DFT results

We ran r2SCAN on Ag4Al2Sc3 (C2/m) and found that its average Bader volume of Sc is 12.1 Å3, its average Bader volume of Ag is 25.9 Å3 and its average Bader volume of Al is 15.0 Å3.
We ran r2SCAN+U on FeHf2F11 (Ibam) and found that its average Bader volume of Fe is 7.7 Å3, its average Bader volume of Hf is 9.7 Å3 and its average Bader volume of F is 14.1 Å3.
We ran r2SCAN on Heusler Au2CeIn and found that its average Bader volume of Ce is 19.4 Å3, its average Bader volume of Au is 25.1 Å3 and its average Bader volume of In is 20.6 Å3.
We ran r2SCAN+rVV10 on As4Ba3Ge2 (C2/c) and found that its average Bader volume of Ba is 29.3 Å3, its average Bader volume of Ge is 20.1 Å3 and its average Bader volume of As is 38.0 Å3.
We ran r2SCAN on AsLiO5Sn (C2/c) and found that its average Bader volume of Li is 3.3 Å3, its average Bader volume of Sn is 9.8 Å3, its average Bader volume of As is 7.8 Å3 and its average Bader volume of O is 16.1 Å3.
We ran r2SCAN on Au4CuTa (P4/mmm) and found that its average Bader volume of Ta is 14.1 Å3, its average Bader volume of Cu is 10.8 Å3 and its average Bader volume of Au is 18.5 Å3.
When Cr4V5W (P4/mmm) is calculated with r2SCAN, the average Bader volume of V is 11.3 Å3, the average Bader volume of W is 18.6 Å3 and the average Bader volume of Cr is 14.0 Å3.
We ran r2SCAN on pyrite-type PdSb2 and found that its average Bader volume of Pd is 19.9 Å3 and its average Bader volume of Sb is 24.8 Å3.
We ran r2SCAN on Ag2Au8Cr (P-1) and found that its average Bader volume of Cr is 11.5 Å3, its average Bader volume of Ag is 15.4 Å3 and its average Bader volume of Au is 18.5 Å3.
When Mo2O8Zr (P-3m1) is calculated with r2SCAN, the average Bader volume of Zr is 10.2 Å3, the average Bader volume of Mo is 11.1 Å3 and the average Bader volume of O is 18.4 Å3.
When FeLaO3 (P4mm) is calculated with r2SCAN+U, the average Bader volume of La is 18.1 Å3, the average Bader volume of Fe is 6.8 Å3 and the average Bader volume of O is 11.9 Å3.
We ran r2SCAN on Ga3Ni4Sc2 (Cmce) and found that its average Bader volume of Sc is 11.1 Å3, its average Bader volume of Ni is 15.2 Å3 and its average Bader volume of Ga is 14.9 Å3.